Relaxed structures from a DFT study of these cases:
- a Se vacancy with added F near the interface of amorphous Al2O3 on monolayer WSe2
- a Se vacancy near the interface of amorphous Al2O3 on monolayer WSe2

They can include metastable forms and reference structures, such as a clean host or a free molecule. Learned potentials proposed many of the starting structures, and made any amorphous part.

A periodic cell (Al64FH8O100Se31W16, charge -2, net moment 1 μB), relaxed in HSE06+D3(BJ):
220
Lattice="13.1978 0 0 0 11.4296 0 0 0 19.3007" pbc="T T T"
Se 10.3 0.77 1.393
Se 6.978 0.764 1.539
Se 8.61 3.652 1.537
Se 11.93 9.319 1.517
Se 8.613 9.393 1.548
Se 0.403 0.738 1.57
Se 3.668 0.762 1.584
Se 1.994 3.623 1.589
Se 5.293 3.633 1.569
Se 11.868 3.643 1.627
Se 0.343 6.467 1.596
Se 3.652 6.469 1.578
Se 6.968 6.489 1.572
Se 2.014 9.326 1.588
Se 5.312 9.343 1.576
Se 10.258 6.513 1.651
W 10.157 2.558 3.139
W 11.857 11.233 3.105
W 8.725 11.371 3.136
W 0.342 2.65 3.229
W 3.654 2.67 3.235
W 6.974 2.681 3.19
W 2 5.525 3.242
W 5.316 5.535 3.229
W 8.6 5.523 3.241
W 0.347 8.382 3.229
W 3.668 8.37 3.227
W 6.972 8.407 3.21
W 10.268 8.451 3.211
W 2.026 11.23 3.238
W 5.335 11.251 3.224
W 11.9 5.538 3.269
Se 0.279 0.731 4.825
Se 7.068 0.793 4.839
Se 11.807 3.53 4.837
Se 8.647 9.469 4.814
Se 3.68 0.768 4.89
Se 1.985 3.609 4.888
Se 5.329 3.617 4.868
Se 8.625 3.551 4.871
Se 0.35 6.479 4.907
Se 3.663 6.467 4.884
Se 6.969 6.502 4.88
Se 10.241 6.536 4.878
Se 2.013 9.313 4.873
Se 5.325 9.343 4.869
Se 11.876 9.426 4.855
F 10.421 0.914 5.821
H 1.503 8.2 7.137
H 1.697 11.342 7.24
Al 10.556 0.482 7.411
H 9.606 6.23 7.385
H 7.53 8.582 7.661
O 9.775 10.29 7.749
O 12.282 0.616 7.827
O 7.035 9.398 7.812
O 1.514 10.637 7.871
O 1.424 2.146 7.951
O 9.533 5.469 7.961
O 1.415 7.735 7.981
O 4.309 7.513 8.091
O 6.939 6.116 8.165
O 9.196 1.121 8.279
O 7.16 3.388 8.334
O 12.089 6.138 8.337
O 12.23 9.069 8.309
O 6.697 0.469 8.375
O 4.353 1.941 8.411
O 11.824 3.39 8.387
Al 8.14 10.936 8.413
Al 12.98 2.175 8.499
O 4.467 4.722 8.52
Al 5.398 8.947 8.479
O 4.3 10.314 8.613
Al 5.463 3.29 8.708
Al 12.94 7.509 8.711
Al 13.036 10.648 8.723
Al 11.03 4.847 8.834
Al 8.025 4.959 8.82
Al 5.433 6.309 8.893
Al 5.124 0.424 9.007
Al 2.811 7.375 9.005
Al 2.673 2.018 9.076
Al 8.372 2.348 9.117
Al 10.686 9.593 9.073
Al 2.527 10.311 9.376
O 9.398 3.734 9.547
O 2.343 5.89 9.794
O 5.977 8.014 9.824
O 9.969 8.303 9.943
O 11.596 10.882 9.909
O 2.813 0.503 10.039
Al 3.629 4.654 10.142
O 0.867 10.088 10.084
O 8.491 10.494 10.134
O 2.997 8.683 10.204
O 0.02 1.748 10.274
O 2.531 3.225 10.399
O 5.4 3.347 10.523
O 0.15 7.457 10.481
O 4.957 5.886 10.633
O 7.85 1.748 10.662
O 7.673 5.029 10.668
O 10.734 5.536 10.668
O 5.197 0.616 10.753
Al 1.064 6.009 11.087
Al 8.686 8.982 11.137
Al 12.036 0.687 11.182
Al 9.318 4.462 11.235
O 0.132 4.481 11.265
Al 10.829 7.289 11.308
Al 0.056 9.264 11.423
Al 8.674 0.302 11.457
Al 6.252 1.816 11.525
Al 0.959 2.822 11.493
Al 5.851 7.703 11.503
Al 6.084 4.737 11.561
Al 3.616 0.61 11.677
O 10.335 0.944 11.713
O 11.591 8.835 11.889
O 9.182 7.452 11.965
Al 3.079 8.685 11.987
O 7.024 8.939 12.008
O 10.513 3.495 12.172
Al 11.799 4.735 12.181
O 12.752 10.854 12.327
O 2.125 6.184 12.423
O 3.703 10.359 12.406
O 9.185 10.092 12.525
O 7.176 0.425 12.564
O 1.978 0.988 12.57
O 6.689 3.282 12.635
O 6.516 6.374 12.607
O 4.47 7.807 12.614
O 1.412 8.863 12.562
O 12.657 1.869 12.689
O 11.749 6.465 12.69
O 4.395 1.891 12.8
O 1.88 3.451 13.037
O 4.611 4.765 13.008
O 8.809 5.122 13.118
Al 8.176 6.758 13.131
Al 10.937 10.012 13.146
Al 10.69 1.946 13.241
Al 0.431 0.531 13.504
Al 7.506 9.682 13.58
Al 2.723 5.105 13.669
O 8.823 2.221 13.785
O 12.305 4.288 13.825
Al 5.08 6.468 13.767
Al 2.835 1.966 13.885
Al 5.291 3.208 13.892
Al 8.029 3.775 13.869
O 10.904 0.094 14.099
Al 7.618 1.01 14.146
Al 4.048 10.394 14.131
Al 0.571 3.548 14.349
Al 11.89 7.111 14.3
O 7.993 8.044 14.33
Al 1.282 9.003 14.296
O 11.05 8.712 14.453
O 5.68 9.99 14.606
O 0.615 10.578 14.735
O 6.633 4.311 14.833
O 3.646 6.204 14.79
O 2.984 9.122 14.843
O 8.035 10.88 14.799
O 3.441 0.473 14.867
O 6.243 1.812 14.917
O 1.067 1.884 14.863
O 3.766 3.209 14.927
O 0.3 7.687 14.943
O 11.075 2.346 14.996
O 1.51 4.907 14.991
Al 11.316 4.088 15.322
O 5.926 6.97 15.395
O 11.193 5.97 15.471
Al 10.762 0.686 15.767
O 9.505 4.205 15.888
Al 7.652 7.665 16.059
O 12.91 3.644 16.219
Al 10.672 8.969 16.188
Al 4.489 6.455 16.294
O 9.054 1.225 16.393
Al 5.879 10.179 16.374
Al 6.709 4.718 16.525
Al 8.348 10.938 16.546
Al 3.334 0.545 16.634
O 12.382 0.573 16.555
Al 9.728 5.951 16.629
O 9.5 7.73 16.553
O 10.038 10.509 16.594
Al 0.324 10.62 16.552
Al 6.198 1.787 16.687
Al 0.44 1.914 16.677
Al 3.725 3.491 16.678
Al 1.006 4.835 16.67
Al 3.147 8.993 16.655
O 7.839 6.009 16.808
Al 0.316 7.84 16.771
O 7.276 9.236 16.804
O 12.276 9.096 16.922
Al 9.075 2.853 16.985
O 4.933 4.819 16.951
O 1.466 9.212 17
O 4.188 10.415 16.952
O 6.706 0.174 17.073
O 1.64 0.533 17.086
O 4.45 1.898 17.141
O 7.257 3.136 17.227
O 2.113 3.587 17.276
O 3.882 7.637 17.321
O 0.653 6.319 17.422
O 10.48 5.422 18.099
O 10.359 2.862 18.158
H 11.933 2.425 18.341
O 12.926 2.25 18.386
H 10.511 3.817 18.364
H 10.599 6.029 18.83
H 0.117 2.891 18.991

A periodic cell (Al64FH8O100Se31W16, charge -2, net moment 1 μB), relaxed in HSE06+D3(BJ):
220
Lattice="13.1978 0 0 0 11.4296 0 0 0 19.3007" pbc="T T T"
Se 10.856 1.219 1.364
Se 7.53 1.28 1.414
Se 9.205 9.846 1.43
Se 1.011 1.25 1.489
Se 4.245 1.277 1.492
Se 2.603 4.137 1.495
Se 5.904 4.134 1.487
Se 9.23 4.113 1.515
Se 12.46 4.124 1.532
Se 0.942 6.989 1.519
Se 4.26 6.974 1.489
Se 7.575 6.969 1.477
Se 10.862 7.003 1.512
Se 2.602 9.847 1.498
Se 5.903 9.84 1.463
Se 12.515 9.866 1.467
W 9.212 0.393 3.016
W 5.917 0.328 3.112
W 12.483 0.409 3.059
W 10.847 2.997 3.105
W 0.957 3.16 3.141
W 4.255 3.182 3.146
W 7.56 3.154 3.12
W 5.922 6.035 3.142
W 9.221 6.034 3.148
W 0.948 8.914 3.146
W 4.263 8.886 3.125
W 7.565 8.898 3.102
W 10.854 8.931 3.122
W 2.616 0.321 3.16
W 2.611 6.032 3.153
W 12.482 6.035 3.171
Se 9.22 9.957 4.712
Se 0.891 1.278 4.793
Se 4.282 1.274 4.796
Se 7.62 1.266 4.759
Se 9.244 4.045 4.761
Se 12.446 4.032 4.778
Se 2.596 4.121 4.804
Se 5.927 4.122 4.788
Se 0.946 6.997 4.79
Se 4.274 6.986 4.787
Se 7.574 7.005 4.79
Se 10.843 7.027 4.804
Se 2.619 9.835 4.788
Se 5.921 9.853 4.751
Se 12.46 9.965 4.756
F 10.475 1.563 5.988
H 1.244 7.38 7.045
H 1.687 10.745 6.985
H 9.408 6.122 7.461
Al 10.711 1.424 7.617
H 7.316 8.69 7.552
O 9.323 9.818 7.74
O 6.714 9.394 7.821
O 1.404 10.419 7.841
O 12.29 0.576 7.86
O 9.348 5.32 7.98
O 1.182 7.425 8.016
O 1.368 2.279 8.066
O 4.103 7.387 8.142
O 6.735 5.924 8.187
O 12.04 8.823 8.208
O 11.47 2.962 8.306
O 6.969 3.246 8.344
O 9.211 0.968 8.371
O 11.976 5.759 8.4
Al 8.065 10.782 8.431
O 6.737 0.543 8.501
O 4.256 1.814 8.454
Al 5.187 8.815 8.541
Al 12.982 2.068 8.607
O 4.253 4.613 8.601
Al 12.861 10.425 8.584
Al 12.695 7.248 8.722
O 4.193 10.255 8.659
Al 5.288 3.216 8.77
Al 7.84 4.784 8.847
Al 10.766 4.594 8.884
Al 5.253 6.19 8.937
Al 10.47 9.394 8.912
Al 5.095 0.331 9.031
Al 2.601 7.228 9.048
Al 8.055 2.053 9.097
Al 2.603 1.927 9.158
Al 2.372 10.209 9.376
O 9.207 3.536 9.53
O 5.814 7.87 9.848
O 11.415 10.676 9.777
O 2.18 5.782 9.929
O 9.896 8.189 10.015
O 0.674 9.942 10
O 2.623 0.39 10.081
O 2.819 8.576 10.206
O 8.286 10.379 10.202
Al 3.471 4.548 10.257
O 12.997 1.688 10.365
O 2.411 3.095 10.504
O 13.052 7.3 10.505
O 5.245 3.24 10.58
O 7.522 4.884 10.693
O 10.55 5.36 10.702
O 4.823 5.777 10.695
O 5.059 0.504 10.771
O 7.704 1.661 10.765
Al 11.822 0.448 11.025
Al 0.851 5.909 11.168
Al 8.541 8.857 11.164
Al 9.139 4.264 11.251
O 13.158 4.357 11.322
Al 10.728 7.201 11.341
Al 13.083 9.245 11.428
Al 8.495 0.18 11.508
Al 5.686 7.529 11.529
Al 6.077 1.699 11.623
Al 0.816 2.711 11.583
Al 5.95 4.608 11.622
Al 3.485 0.482 11.705
O 10.22 0.783 11.724
O 9.069 7.347 12.02
Al 2.923 8.561 11.997
O 6.863 8.766 12.039
O 11.465 8.797 12.018
O 10.368 3.318 12.181
Al 11.606 4.613 12.219
O 12.729 10.899 12.206
O 3.577 10.22 12.414
O 1.899 6.102 12.515
O 1.244 8.775 12.542
O 6.995 0.286 12.62
O 1.907 0.86 12.628
O 4.298 7.659 12.639
O 8.978 9.964 12.584
O 6.555 3.177 12.701
O 6.365 6.228 12.661
O 11.593 6.359 12.706
O 4.312 1.757 12.832
O 12.717 1.961 12.918
O 4.451 4.638 13.043
O 1.787 3.33 13.064
O 8.673 4.982 13.138
Al 8.036 6.625 13.152
Al 10.513 1.802 13.26
Al 10.647 9.812 13.27
Al 0.348 0.427 13.501
Al 7.292 9.525 13.622
Al 2.5 4.973 13.719
O 8.665 2.069 13.792
Al 4.899 6.318 13.806
Al 2.726 1.849 13.941
Al 5.163 3.103 13.945
O 12.091 4.247 13.889
Al 7.919 3.659 13.968
Al 3.893 10.246 14.145
O 10.77 11.372 14.109
Al 7.46 0.868 14.197
Al 0.321 3.294 14.249
Al 11.705 6.945 14.344
Al 1.103 8.861 14.284
O 7.809 7.887 14.377
O 10.82 8.528 14.535
O 5.52 9.821 14.629
O 0.439 10.441 14.721
O 3.454 6.046 14.833
O 2.808 8.98 14.841
O 7.861 10.724 14.837
O 3.328 0.325 14.899
O 6.482 4.189 14.893
O 0.118 7.552 14.95
O 6.1 1.686 14.97
O 1.016 1.753 14.95
O 10.892 2.206 15
O 3.645 3.071 14.978
O 1.269 4.697 14.985
Al 11.128 3.95 15.364
O 10.989 5.842 15.542
O 5.737 6.814 15.46
Al 10.611 0.548 15.786
O 9.266 4.063 15.857
Al 7.465 7.514 16.109
O 12.676 3.468 16.268
Al 4.29 6.291 16.339
Al 10.484 8.812 16.27
O 8.88 1.081 16.395
Al 5.712 10.035 16.402
O 12.235 0.444 16.56
Al 6.518 4.58 16.589
Al 0.774 4.652 16.645
O 9.295 7.595 16.626
O 9.875 10.377 16.623
Al 0.162 10.482 16.556
Al 8.178 10.793 16.58
Al 3.169 0.38 16.661
Al 6.013 1.642 16.732
Al 0.326 1.788 16.711
Al 3.528 3.332 16.722
Al 9.538 5.824 16.695
Al 2.967 8.837 16.656
Al 0.135 7.689 16.777
O 7.099 9.091 16.846
O 7.661 5.858 16.896
Al 8.87 2.709 16.978
O 4.736 4.663 17.01
O 12.101 8.946 16.956
O 1.287 9.053 16.994
O 4.021 10.245 16.972
O 6.533 0.03 17.108
O 1.481 0.352 17.125
O 4.264 1.742 17.186
O 7.071 2.99 17.276
O 1.891 3.405 17.284
O 3.644 7.465 17.349
O 0.355 6.13 17.413
O 10.173 2.767 18.114
O 10.361 5.348 18.165
H 11.761 2.255 18.305
H 10.339 3.717 18.329
H 11.257 5.682 18.25
O 12.746 2.098 18.412
H 13.074 2.831 18.951

A periodic cell (Al64FH8O100Se31W16, charge -3), relaxed in HSE06+D3(BJ):
220
Lattice="13.1978 0 0 0 11.4296 0 0 0 19.3007" pbc="T T T"
Se 10.322 0.693 1.357
Se 0.447 0.666 1.532
Se 6.973 0.716 1.519
Se 5.298 3.584 1.549
Se 8.619 3.593 1.53
Se 11.964 9.238 1.493
Se 3.687 0.701 1.569
Se 2.009 3.567 1.566
Se 0.358 6.391 1.584
Se 3.67 6.412 1.571
Se 6.991 6.433 1.563
Se 10.276 6.445 1.649
Se 2.043 9.255 1.575
Se 5.339 9.287 1.573
Se 8.638 9.352 1.557
Se 11.845 3.547 1.651
W 11.909 11.177 3.043
W 8.717 11.404 3.133
W 10.081 2.432 3.155
W 0.382 2.559 3.202
W 3.663 2.617 3.217
W 6.965 2.636 3.177
W 2.015 5.462 3.231
W 5.333 5.478 3.218
W 8.612 5.462 3.236
W 0.372 8.31 3.212
W 3.694 8.311 3.22
W 6.995 8.346 3.202
W 10.315 8.389 3.194
W 2.046 11.165 3.219
W 5.35 11.201 3.216
W 11.919 5.469 3.261
Se 0.288 0.657 4.806
Se 11.809 3.431 4.8
Se 8.68 9.442 4.78
Se 11.907 9.393 4.827
Se 3.689 0.714 4.876
Se 7.059 0.762 4.852
Se 1.994 3.543 4.872
Se 8.608 3.495 4.884
Se 5.328 3.564 4.858
Se 0.366 6.412 4.901
Se 3.679 6.407 4.873
Se 6.986 6.445 4.874
Se 10.264 6.477 4.865
Se 2.032 9.248 4.859
Se 5.35 9.288 4.861
F 10.394 0.935 5.847
H 1.511 8.117 7.103
H 1.719 11.231 7.151
H 9.602 6.192 7.337
Al 10.557 0.498 7.423
H 7.532 8.695 7.506
O 12.285 0.628 7.841
O 7.03 9.464 7.801
O 9.774 10.307 7.767
O 1.523 10.633 7.879
O 1.418 2.194 7.974
O 9.53 5.474 7.967
O 1.417 7.725 7.984
O 4.311 7.534 8.099
O 6.938 6.123 8.175
O 9.213 1.134 8.319
O 12.234 9.076 8.32
O 6.718 0.531 8.424
O 4.35 1.963 8.428
O 7.151 3.404 8.352
O 11.809 3.394 8.422
O 12.089 6.143 8.371
Al 8.145 10.966 8.424
Al 12.977 2.192 8.507
O 4.462 4.749 8.537
Al 5.408 8.967 8.467
O 4.316 10.339 8.626
Al 5.455 3.316 8.712
Al 12.944 7.517 8.714
Al 13.043 10.657 8.72
Al 11.02 4.856 8.844
Al 8.024 4.969 8.827
Al 5.435 6.33 8.895
Al 5.131 0.452 9.023
Al 2.814 7.385 9.012
Al 2.669 2.038 9.086
Al 8.35 2.352 9.132
Al 10.691 9.602 9.077
Al 2.537 10.328 9.376
O 9.38 3.744 9.562
O 2.359 5.906 9.822
O 5.988 8.044 9.819
O 11.603 10.886 9.921
O 2.813 0.52 10.047
O 9.964 8.323 9.956
O 0.874 10.111 10.089
O 8.473 10.513 10.149
Al 3.646 4.665 10.169
O 2.998 8.701 10.208
O 0.019 1.763 10.289
O 2.533 3.239 10.419
O 5.38 3.385 10.538
O 0.16 7.479 10.486
O 4.971 5.925 10.646
O 7.845 1.776 10.695
O 7.668 5.052 10.681
O 10.721 5.549 10.682
O 5.193 0.643 10.77
Al 1.065 6.027 11.096
Al 8.671 8.998 11.14
Al 12.036 0.698 11.186
Al 9.305 4.47 11.247
O 0.128 4.501 11.272
Al 10.819 7.306 11.315
Al 0.054 9.284 11.423
Al 8.665 0.319 11.47
Al 0.958 2.845 11.495
Al 5.838 7.703 11.493
Al 6.247 1.836 11.555
Al 6.09 4.758 11.578
Al 3.611 0.631 11.687
O 10.333 0.951 11.719
O 11.591 8.849 11.9
O 9.174 7.472 11.974
Al 3.076 8.709 11.99
O 7.011 8.945 12.014
O 10.508 3.508 12.181
Al 11.79 4.752 12.182
O 12.752 10.87 12.334
O 2.108 6.201 12.444
O 3.7 10.379 12.415
O 9.175 10.105 12.532
O 7.168 0.433 12.585
O 1.978 1.001 12.583
O 6.506 6.388 12.623
O 4.462 7.824 12.615
O 1.409 8.883 12.568
O 12.65 1.883 12.705
O 6.686 3.307 12.655
O 11.742 6.482 12.694
O 4.394 1.909 12.813
O 1.873 3.465 13.045
O 4.598 4.785 13.016
O 8.802 5.142 13.127
Al 8.165 6.776 13.136
Al 10.685 1.957 13.243
Al 10.926 10.024 13.152
Al 0.428 0.546 13.513
Al 7.489 9.699 13.582
Al 2.712 5.119 13.681
O 8.817 2.233 13.78
O 12.298 4.305 13.827
Al 5.066 6.49 13.774
Al 2.831 1.983 13.897
Al 5.292 3.232 13.905
Al 8.05 3.801 13.921
O 10.894 0.105 14.107
Al 4.037 10.41 14.142
Al 7.62 1.024 14.166
Al 11.876 7.125 14.306
O 7.976 8.06 14.335
Al 1.272 9.016 14.302
Al 0.559 3.558 14.356
O 11.035 8.725 14.46
O 5.668 10.002 14.615
O 0.609 10.592 14.741
O 6.62 4.331 14.849
O 3.633 6.223 14.797
O 8.025 10.885 14.808
O 3.438 0.489 14.879
O 6.242 1.83 14.931
O 1.068 1.899 14.872
O 3.762 3.227 14.936
O 0.286 7.702 14.948
O 2.974 9.137 14.851
O 11.06 2.36 14.997
O 1.501 4.915 15.002
Al 11.301 4.099 15.318
O 5.908 6.992 15.404
O 11.167 5.976 15.465
Al 10.755 0.704 15.774
O 9.45 4.213 15.835
Al 7.634 7.683 16.063
O 12.891 3.658 16.216
Al 10.658 8.987 16.197
Al 4.472 6.47 16.302
O 9.027 1.24 16.373
Al 5.868 10.191 16.384
Al 6.689 4.732 16.543
O 9.484 7.745 16.547
Al 3.328 0.556 16.648
O 12.38 0.596 16.552
Al 9.701 5.966 16.618
O 10.029 10.53 16.603
Al 0.315 10.639 16.56
Al 8.336 10.949 16.556
Al 6.189 1.799 16.701
Al 0.452 1.938 16.698
Al 3.709 3.499 16.688
Al 0.986 4.839 16.678
Al 3.133 9.007 16.667
O 7.82 6.026 16.811
Al 0.303 7.856 16.78
O 7.265 9.25 16.812
O 12.264 9.113 16.921
Al 9.056 2.867 16.971
O 4.911 4.833 16.96
O 1.452 9.226 17.002
O 4.178 10.425 16.96
O 6.694 0.186 17.078
O 1.634 0.54 17.091
O 4.44 1.911 17.148
O 7.244 3.151 17.235
O 2.083 3.565 17.26
O 3.865 7.649 17.328
O 0.646 6.331 17.415
O 10.373 2.866 18.096
O 10.46 5.415 18.069
H 11.934 2.422 18.347
H 10.523 3.816 18.325
O 12.927 2.258 18.39
H 10.489 5.964 18.857
H 0.101 2.839 19.066

A periodic cell (Al64FH8O100Se31W16, charge -3), relaxed in HSE06+D3(BJ):
220
Lattice="13.1978 0 0 0 11.4296 0 0 0 19.3007" pbc="T T T"
Se 10.811 1.108 1.334
Se 7.456 1.178 1.422
Se 0.975 1.141 1.469
Se 4.183 1.17 1.498
Se 2.519 4.033 1.493
Se 5.807 4.043 1.48
Se 9.127 4.023 1.506
Se 0.868 6.863 1.524
Se 4.181 6.87 1.499
Se 7.501 6.878 1.488
Se 2.538 9.729 1.501
Se 5.837 9.742 1.478
Se 12.463 9.734 1.453
Se 9.136 9.792 1.466
Se 12.349 3.978 1.586
Se 10.792 6.894 1.551
W 12.45 0.273 3.006
W 9.156 0.404 3.045
W 5.849 0.231 3.126
W 10.601 2.837 3.126
W 0.911 3.016 3.142
W 4.17 3.085 3.147
W 7.452 3.071 3.116
W 5.845 5.936 3.148
W 0.879 8.79 3.147
W 4.196 8.78 3.134
W 7.493 8.802 3.114
W 10.8 8.84 3.124
W 2.551 0.208 3.156
W 2.533 5.922 3.163
W 9.128 5.925 3.164
W 12.419 5.918 3.184
Se 12.325 3.875 4.742
Se 9.162 9.898 4.697
Se 12.4 9.876 4.748
Se 0.812 1.14 4.787
Se 4.203 1.174 4.8
Se 7.537 1.201 4.788
Se 2.512 4.009 4.813
Se 5.83 4.025 4.793
Se 9.103 3.95 4.805
Se 0.873 6.883 4.81
Se 4.197 6.88 4.795
Se 7.496 6.911 4.802
Se 10.772 6.926 4.803
Se 2.546 9.724 4.787
Se 5.85 9.752 4.762
F 10.481 1.505 6.004
H 1.263 7.338 7.035
H 1.71 10.698 6.96
H 9.444 6.099 7.406
H 7.349 8.75 7.502
Al 10.735 1.425 7.627
O 6.752 9.439 7.819
O 9.361 9.855 7.751
O 1.435 10.435 7.842
O 12.319 0.59 7.877
O 9.381 5.333 7.977
O 1.212 7.431 8.006
O 1.391 2.313 8.071
O 4.136 7.42 8.139
O 6.769 5.95 8.194
O 12.072 8.836 8.219
O 11.487 2.972 8.31
O 9.24 0.99 8.405
O 6.996 3.273 8.355
O 12.012 5.767 8.421
Al 8.097 10.814 8.435
O 6.769 0.579 8.514
O 4.285 1.846 8.457
Al 5.225 8.847 8.526
Al 13.006 2.09 8.604
O 4.281 4.65 8.6
Al 12.895 10.439 8.583
Al 12.729 7.26 8.72
O 4.227 10.285 8.663
Al 5.313 3.251 8.762
Al 7.872 4.809 8.847
Al 10.791 4.607 8.882
Al 5.285 6.223 8.931
Al 10.503 9.413 8.914
Al 5.123 0.364 9.032
Al 2.631 7.25 9.039
Al 8.075 2.076 9.108
Al 2.629 1.956 9.155
Al 2.405 10.234 9.369
O 9.232 3.562 9.54
O 5.849 7.908 9.839
O 11.449 10.687 9.789
O 2.221 5.806 9.933
O 9.916 8.216 10.019
O 0.708 9.973 10.005
O 2.652 0.417 10.076
O 2.844 8.6 10.199
O 8.302 10.409 10.209
Al 3.514 4.569 10.263
O 13.023 1.715 10.367
O 2.439 3.121 10.505
O 13.089 7.327 10.504
O 5.255 3.286 10.579
O 7.549 4.913 10.696
O 10.571 5.388 10.707
O 4.86 5.818 10.693
O 5.086 0.538 10.773
O 7.725 1.692 10.779
Al 11.851 0.471 11.024
Al 0.883 5.933 11.162
Al 8.559 8.886 11.162
Al 9.161 4.292 11.258
O 13.183 4.385 11.319
Al 10.744 7.227 11.344
Al 13.107 9.273 11.427
Al 8.519 0.208 11.512
Al 5.706 7.552 11.517
Al 6.1 1.726 11.638
Al 0.841 2.738 11.58
Al 5.981 4.638 11.625
Al 3.509 0.512 11.701
O 10.246 0.809 11.721
O 9.087 7.376 12.02
Al 2.944 8.593 11.989
O 6.881 8.792 12.036
O 11.489 8.821 12.023
O 10.395 3.348 12.182
Al 11.632 4.644 12.216
O 12.755 10.925 12.208
O 3.6 10.249 12.41
O 1.918 6.127 12.516
O 1.268 8.802 12.542
O 7.02 0.307 12.631
O 1.931 0.887 12.623
O 4.317 7.69 12.628
O 9.001 9.991 12.582
O 6.58 3.208 12.703
O 6.385 6.257 12.661
O 11.611 6.388 12.708
O 4.34 1.784 12.83
O 12.736 1.985 12.918
O 4.469 4.669 13.037
O 1.809 3.354 13.059
O 8.693 5.013 13.14
Al 8.053 6.654 13.15
Al 10.541 1.829 13.256
Al 10.667 9.837 13.273
Al 0.373 0.456 13.505
Al 7.307 9.561 13.615
Al 2.52 4.996 13.715
O 8.691 2.097 13.778
Al 4.912 6.354 13.798
Al 2.748 1.876 13.938
Al 5.192 3.134 13.944
O 12.118 4.276 13.885
Al 7.966 3.695 14.004
Al 3.912 10.274 14.142
O 10.791 11.398 14.11
Al 7.496 0.896 14.208
Al 0.342 3.317 14.255
Al 11.718 6.972 14.346
Al 1.123 8.886 14.285
O 7.83 7.921 14.37
O 10.832 8.554 14.539
O 5.541 9.853 14.624
O 0.462 10.468 14.717
O 3.468 6.076 14.825
O 2.83 9.008 14.839
O 7.886 10.744 14.837
O 3.352 0.353 14.896
O 1.043 1.774 14.943
O 6.495 4.216 14.893
O 0.129 7.581 14.945
O 6.13 1.713 14.972
O 10.912 2.235 14.994
O 3.672 3.098 14.971
O 1.299 4.713 14.982
Al 11.151 3.976 15.359
O 5.739 6.864 15.436
O 10.985 5.859 15.528
Al 10.638 0.582 15.787
O 9.255 4.077 15.815
Al 7.469 7.55 16.095
O 12.701 3.497 16.252
Al 4.305 6.327 16.328
Al 10.503 8.841 16.278
O 8.885 1.11 16.366
Al 5.73 10.063 16.4
O 12.266 0.481 16.553
Al 6.524 4.6 16.59
Al 0.801 4.673 16.644
O 9.309 7.624 16.63
O 9.898 10.411 16.628
Al 0.188 10.518 16.555
Al 8.199 10.818 16.581
Al 3.194 0.409 16.66
Al 6.037 1.667 16.735
Al 0.372 1.831 16.728
Al 3.545 3.352 16.715
Al 9.526 5.849 16.666
Al 2.988 8.87 16.658
Al 0.164 7.716 16.781
O 7.117 9.12 16.841
O 7.653 5.895 16.851
Al 8.886 2.734 16.971
O 4.743 4.694 16.999
O 12.123 8.969 16.953
O 1.308 9.089 16.983
O 4.043 10.277 16.966
O 6.554 0.055 17.105
O 1.509 0.377 17.12
O 4.29 1.77 17.18
O 7.089 3.019 17.276
O 1.897 3.383 17.255
O 3.687 7.508 17.344
O 0.486 6.174 17.39
O 10.224 2.759 18.058
O 10.262 5.295 18.127
H 11.783 2.256 18.297
H 10.367 3.7 18.325
O 12.772 2.126 18.409
H 10.499 5.912 18.823
H 13.059 2.838 19.001
